formula & space group & case & functional & remark & magnetic moment per atom [μB per atom] \\
\hline
Au5 Co1 Ni2 & I4/mmm, no. 139 & same cell size and shape as Ir5CoNi2 & PBEsol & doubtful & 0.26 \\